First-principles data

formula & space group & case & method & energy relative to the R3m (form 1) phase [meV atom⁻¹] \\
\hline
zinc-blende ZnS & F-43m & - & DFT-PBE & -0.94 \\
rhombohedral cadmium sulfide & R3m & starting from R3m structure 2 & Stillinger-Weber (force field) & 0.00 \\